Calculated properties

thermal ALD of ZrAl3 on Al-terminated D023-ZrAl3(110) from ZrF4, then Al(N(CH3)2)3, then H2, doses: 10 Pa for 2 s then 100 Pa for 10 s then 100 Pa for 10 s, with 5 s purges by a mean-field microkinetic model on optB88-vdW//rev-vdW-DF2 (worse than guessing on published processes) (remark: this model missed its lab check; saturation is unsure, as dense layers rebuild the surface; no growth of ZrAl3, with solid AlN favoured; that may be false, as this functional puts deposition too far uphill) => net Al deposition per ALD cycle at 200 °C 0.16 atoms/nm², net Zr deposition per ALD cycle at 200 °C 0.053 atoms/nm²
thermal ALD of CuAl on Al/Cu-terminated η2-CuAl(001) (axes b < c < a) from Cu(acac)2, then Al(N(CH3)2)3, then H2, doses: 10 Pa for 2 s then 100 Pa for 10 s then 100 Pa for 10 s, with 5 s purges, acac: acetylacetonate by a mean-field microkinetic model on r2SCAN+rVV10//rev-vdW-DF2 (worse than guessing on published processes) (remark: this model missed its lab check; growth from the precursor alone may be false; the precursor already loosens a ligand as it lands; the model has no sink for the precursor's carbon, so any that stays limits growth; saturation is unsure, as dense layers rebuild the surface; growth, off the film's composition, with solid Al2O3 favoured; the co-reactant alone keeps depositing its own metal; not yet steady) => net Al deposition per ALD cycle at 300 °C 0.00 atoms/nm², net Cu deposition per ALD cycle at 300 °C 0.23 atoms/nm²
thermal ALD of NiAl on Al-terminated NiAl(100) using Ni(Me-amd)2 followed by AlH(CH3)2, doses: 10 Pa for 2 s then 100 Pa for 10 s, with 5 s purges, Me-amd: N,N'-dimethylacetamidinate by a mean-field microkinetic model on rev-vdW-DF2 (worse than guessing on published processes) (remark: this model missed its lab check; growth from the precursor alone may be false; the precursor already loosens a ligand as it lands; the model has no sink for the precursor's carbon, so any that stays limits growth; saturation is unsure, as dense layers rebuild the surface; by-products leave only because the model's crowding weakens their binding; unlimited, CVD-like growth from an endless supply of gas, off the film's composition, with solid C favoured; the amount may depend on the film's assumed reach; the co-reactant alone keeps depositing its own metal) => net Al deposition per ALD cycle at 300 °C 560000 atoms/nm², net Ni deposition per ALD cycle at 300 °C 1400 atoms/nm²
thermal ALD of CuAl2 on Al/Cu-terminated θ-CuAl2(101) from Cu(P(CH3)3)(acac), then AlCl3, then H2, doses: 10 Pa for 2 s then 100 Pa for 10 s then 100 Pa for 10 s, with 5 s purges, acac: acetylacetonate by a mean-field microkinetic model on RPBE//rev-vdW-DF2 (worse than guessing on published processes) (remark: this model missed its lab check; growth from the precursor alone may be false; the precursor already loosens a ligand as it lands; the model has no sink for the precursor's carbon, so any that stays limits growth; saturation is unsure, as dense layers rebuild the surface; no growth of CuAl2, with solid C favoured; that may be false, as this functional puts deposition too far uphill; the amount may depend on the film's assumed reach; not yet steady) => net Al deposition per ALD cycle at 200 °C -0.012 atoms/nm², net Cu deposition per ALD cycle at 200 °C 0.00 atoms/nm²